DFT results

At the B3LYP-D4/C-PCM with no outer waters level, the aqueous [Ru(NO3)(OH)3(H2O)2] complex (octahedral, triplet, ligand bound by 1 O; ligand, in any protonation state: nitrate) shows a Ru-O(ligand) coordination bond length of 2.113 Å, a minimum Ru–OH bond distance of 1.887 Å, a longest Ru–OH bond length of 1.923 Å, a length of the shortest Ru–OH₂ bond of 2.129 Å and a longest Ru–OH2 bond length of 2.151 Å.
According to PBEsol on rescaled r2SCAN geometries, an extra N atom in amorphous TaC (mean over cells, without zero-point energy) (remark: not checked against measurements; the glass itself settled at a site, which makes this unsure; a cell of the glass isn't fully settled; the settled glass's own saddles weren't calculated, which makes the barrier unsure; a most stable site has a host atom moved to another place, and a lower one may have been missed; the chain of hops may not join up in DFT; a site's energy may be too low, if the glass itself settled; an unconverged hop may be higher; for H in metallic glasses such barriers are mostly above the measured ones; a learned potential made the glass) has an activation energy for diffusion of 3.83 eV.
At the rev-vdW-DF2 level, the band of the antisymmetric Hf-N stretch of N bonded to two C and Hf (mixed with the rock of CH3 bonded to C; rock of CH3 bonded to N; one mode per cell) at the reacting site after the step N-H* + Hf(NEtMe)4 → N-Hf(NEtMe)3* + HNEtMe on Si(100)-(2×1) surface made up of H–Si–Si–NH2 dimers with all NH2 groups on one side of the row (in-plane cell area of 1.2 nm²) (remark: the product may have lower forms) shows a vibrational frequency in the harmonic approximation of 552 cm^-1.
At the RPBE on rescaled r2SCAN geometries level, a free-standing 1.14 nm thick (110) film of Cu (Fm-3m) (9 atomic layers, with 5.5 N atoms/nm² adsorbed in an ordered layer on the top face) (remark: not checked against measurements) shows an energy of adsorption per nitrogen atom from 1/2 N2, negative when bound, neglecting zero-point vibrations of 1.51 eV.
According to PBEsol on rescaled r2SCAN geometries, the V_W–O complex in ditungsten carbide (P-31m) (O coordination: 3 W + 1 C, incl. E_f(V_W) vs. elemental W, O source: H2O, H2 released) (remark: not checked against measurements) has an energy of solution ΔE_sol (ZPE not included) of 2.73 eV and a solution energy including r2SCAN zero-point energy of 2.53 eV.
At the rev-vdW-DF2//r2SCAN+rVV10 level, the reaction H2O(g) → O(surface) + H2(g) on initially bare Si0.5Ge0.5(100)-p(2×2) with buckled dimers after adsorption of 9.8 O per nm² (surface area of 1.23 nm² per cell) (remark: r2SCAN+rVV10 missed its lab check on metals; a rebuilt layer, which a real surface needn't reach; one random arrangement of the alloy) shows an integral reaction energy at this coverage, averaged from zero coverage of -1.58 eV.
According to HSE06 at r2SCAN's lattice, Te on As's site next to interstitial H in zinc-blende GaAs (F-43m) (charge 0, C3v symmetry) has a H-Ga bond distance at the defect in the 64-site cell with one k-point of 1.619 Å.
According to r2SCAN + harmonic transition-state theory, Cl migration by the interstitial mechanism in Pd2Si (P-62m) (on the way Cl takes a site of Pd and pushes that atom out, in the slowest direction, nearly isotropic) (remark: not checked against measurements; the whole cell distorts at a saddle, so it may depend much on the cell's size; the small cell strains the saddle, raising its energy; the barrier within one plane is at rougher settings; one hop wasn't confirmed by a DFT saddle, so a barrier may be higher; a lower path may have been missed) has a base-10 logarithm of the diffusivity D (m²/s) at 100 °C of -35.8, a base-10 logarithm of the diffusivity D (m²/s) at 400 °C of -22.5, a base-10 logarithm of the diffusivity D (m²/s) at 800 °C of -16.6, a diffusion E_a (local Arrhenius slope, 400 °C) of 2.09 eV and a log10 of the diffusion pre-exponential factor D_0 (m²/s) at 400 °C of -6.8.
According to HSE06-D3//r2SCAN+rVV10, SiMe4 adsorbed on bare β-Si3N4(0001) (coverage 0.67 per nm², reacted: split into SiC4H9 (on Si) and 3 × H (on N), 3 C-H bonds opened) (remark: not checked against measurements; the surface is metastable, as it has a lower form; other products may be lower) has a reactive adsorption energy relative to the gas-phase molecule (negative = exothermic) of -8.12 eV.
According to LAK ΔSCF on r2SCAN geometries, an In atom (with a share of the trapped electrons; neighbours O at 2.16, 2.19, 2.25 and 2.35 Å; nearest metal Zn at 2.81 Å; 1.76 Å from the defect) at an O vacancy (charge 0; the missing O was bonded to 2 In and 2 Zn; nearest metals Zn at 1.4 Å, In at 1.8 Å, Zn at 1.9 Å, In at 2.5 Å and In at 3.5 Å) in amorphous In-Ga-Zn oxide (In:Ga:Zn = 2:1:3) (remark: not checked against measurements; a learned potential made the glass) has a XPS chemical shift ΔE_b of the In 3d level relative to its mean in the defect-free film of 0.03 eV.
According to DFT-r2SCAN, a Zn atom (bonded to 3 O and 1 H; to 4 O without the defect; 1.81 Å from the defect) (the lower in coupling of 2 such) at an O vacancy holding one H (charge +1; as H on metal; the missing O was bonded to 1 In and 3 Zn; nearest metals Zn at 1.8 Å, Zn at 1.8 Å, Zn at 2.0 Å, In at 2.4 Å and Ga at 3.6 Å) in non-crystalline In–Ga–Zn oxide with [In]:[Ga]:[Zn] = 1:1:4 (remark: such values missed their lab check; a learned potential made the glass) has a C_Q (e²qQ/h) of ⁶⁷Zn of -33.8 MHz and an EFG tensor asymmetry of 0.84.
According to DFT-r2SCAN, vanadium (V, which isn't a vacancy) on Si's site next to a vacancy of Si in 4H-SiC (P63mc) (on the hexagonal site of Si and the quasi-cubic site of Si, net spin 2 μB at charge -1 and 1 μB at charge -2) (remark: the spin is unsure; this method missed its lab check) has a (-/2-) thermodynamic transition level above the valence band edge of 1.94 eV and a (-/2-) thermodynamic transition level below the conduction band edge of 0.66 eV.